DFT results

| Formula | Space group | System | Theory | Result | measured |
|---|---|---|---|---|---|
| Co3La2Si5 | Ibam, No. 72 | no spin | r2SCAN | bulk elastic modulus 135 GPa | - |
| UN2 | I41/acd | - | r2SCAN | exothermicity of the reaction with ice 0.96 eV per molecule | - |
| ScLaSe3 | Pnma, No. 62 | - | HSE06 | computed band gap 2.2 eV | - |
| boron orthophosphate | C2221, No. 20 | - | r2SCAN | volumetric mass density 2.87 g/cc; formation energy ΔEcp relative to the most competing phases 17 meV per atom; cohesive energy of the solid 5.92 eV atom⁻¹ | BPO4 (high-cristobalite type, I-4): density 2.802 g/cm³ (X-ray density) |
| Pd2NiF6 | P312, No. 149 | - | r2SCAN+U | atomic volume 13 A^3/atom | - |
| ScCuSrSe3 | Cmcm, No. 63 | - | HSE06 | computed direct gap Eg^dir 1.82 eV | - |
| RhAuO2 | R-3m, No. 166 | - | HSE06 | computed band gap 1.7 eV | - |
| iron thiogermanate | Pmn21, No. 31 | - | a study of an altermagnet's splitting in HSE06 (with r2SCAN's k-mesh correction) | HSE06 mean altermagnetic band splitting 0.030 eV | - |
| CuSc2Si2 | P4/mbm, No. 127 | - | r2SCAN | magnetic moment per atom 0.0 μB/atom | - |
| Lu2Ba3O5Cl2 | I4/mmm, No. 139 | - | optB86b-vdW | volumetric mass density 6.51 g/cc; formation energy ΔEcp relative to the most competing phases -37 meV per atom | - |
| Mo2Ta3N2 | I4/mmm, No. 139 | - | r2SCAN | volumetric mass density 13.81 g/cc; formation energy ΔEcp relative to the most competing phases 88 meV per atom; cohesive energy of the solid 7.15 eV atom⁻¹; density of states at the Fermi energy 0.40 per eV per atom | - |
| MnGeO4 | I41md | - | PBEsol | atomic volume 9 A^3/atom | - |
| CoMoO5P | Pnnm, No. 58 | - | r2SCAN+U | E_f -2.1 eV atom⁻¹ | - |
| Hf5Lu2Ba5O18 | P3, No. 143 | - | HSE06 | computed band gap 5.5 eV | - |
| RhVAs | Pnma, No. 62 | - | r2SCAN | volumetric mass density 8.62 g/cc; formation energy ΔEcp relative to the most competing phases -49 meV per atom; cohesive energy of the solid 4.95 eV atom⁻¹ | - |
| In3Tm | Pm-3m, No. 221 | - | PBE | volumetric mass density 8.63 g/cc; formation energy ΔEcp relative to the most competing phases -59 meV per atom; density of states at the Fermi energy 0.58 per eV per atom | - |